Calculated properties

crystal	symmetry	case	functional	strain energy [meV/atom]	σ (uniaxial, tension positive) [GPa]
ordered Mg0.5Zn0.5O	C2/m, No. 12	+1% [010] uniaxial strain	PBEsol	0.717	2.416